Calculated properties

Task: estimate the HSEsol result for Sc2CrReCSi2 (P1).
Answer: density of states within about 0.4 eV of the Fermi level 0.389 states/eV per atom

Q: What does hybrid DFT (HSE06) give for a neutral Mg antisite on the Ga site in tetragonal GaMgSrGe2 (I-4m2, No. 119) (25-atom supercell)?
A: The density of states within about 0.4 eV of the Fermi level is 0.309 states/eV per atom.

Q: What does r2SCAN+SOC give for a neutral missing N atom (site 1 of 6) in monoclinic W4VTiN6 (Pm, No. 6) (24-atom supercell)?
A: The density of states within about 0.4 eV of the Fermi level is 0.316 states/eV per atom.

Task: estimate the DFT (r2SCAN) result for monoclinic Ni3PdN (C2/m, No. 12).
Answer: density of states within about 0.4 eV of the Fermi level 1.155 states/eV per atom

Task: estimate the DFT-LDA result for a Mo atom occupying a Nb lattice site (site 1 of 2) in hexagonal Nb4B2SnAs (P-6m2, No. 187) (1-in-16 replacement).
Answer: density of states within about 0.4 eV of the Fermi level 0.363 states/eV per atom

Q: What does DFT-LDA give for monoclinic Al2Zn3Ag3 (C2/m, No. 12)?
A: The density of states within about 0.4 eV of the Fermi level is 0.248 states/eV per atom.

Task: estimate the DFT (r2SCAN) result for a neutral missing N atom in orthorhombic Ti2BN (Cmcm, No. 63) (32-atom supercell).
Answer: density of states within about 0.4 eV of the Fermi level 0.399 states/eV per atom

Q: What does DFT (r2SCAN) give for monoclinic Zn2Pt4Sc7Zr (C2/m, No. 12) (closely spaced dopants)?
A: The density of states within about 0.4 eV of the Fermi level is 0.650 states/eV per atom and the interaction energy of the pair (negative for attraction) is 0.002 eV.

Task: estimate the DFT (r2SCAN) result for a neutral missing Ag atom in tetragonal Cu2AgSbTe4 (I-42m, No. 121) (40-atom supercell).
Answer: density of states within about 0.4 eV of the Fermi level 0.356 states/eV per atom

Task: estimate the HSE12 result for a neutral Y vacancy in YMnRuC2 (I-4m2) (25-atom cell).
Answer: density of states within about 0.4 eV of the Fermi level 0.267 states/eV per atom, spin polarisation near the Fermi level -1.45 %, net spin moment of the cell 10.5 μB and largest spin moment on one atom 2.802 μB

Task: estimate the DFT (r2SCAN) result for monoclinic Ga10AgLa2 (C2/m, No. 12).
Answer: density of states within about 0.4 eV of the Fermi level 0.272 states/eV per atom

Task: estimate the DFT (PBEsol) result for As substituting for N in VTi3C3N (R3m) (1 in 4).
Answer: density of states within about 0.4 eV of the Fermi level 0.337 states/eV per atom

Q: What does hybrid DFT (HSE06) give for trigonal In3Au4Sb3 (P3m1, No. 156)?
A: The density of states within about 0.4 eV of the Fermi level is 0.337 states/eV per atom.

Task: estimate the DFT (r2SCAN) result for a neutral Bi interstitial in tetragonal BiZr8 (I4/mmm, No. 139) (27-atom supercell).
Answer: density of states within about 0.4 eV of the Fermi level 1.012 states/eV per atom

Q: What does DFT-LDA give for hexagonal Pb3ZnLa5 (P6_3/mcm, No. 193)?
A: The density of states within about 0.4 eV of the Fermi level is 1.175 states/eV per atom.

Q: What does DFT (PBEsol) give for monoclinic Ni8Co4FeMn (Cm, No. 8)?
A: The density of states within about 0.4 eV of the Fermi level is 1.288 states/eV per atom, the spin polarisation near the Fermi level is -40.21 %, the largest spin moment on one atom is 2.062 μB and the energy of mixing from FeCo2Ni4 and MnCo2Ni4 in the R3m structure is 8.150 meV/atom.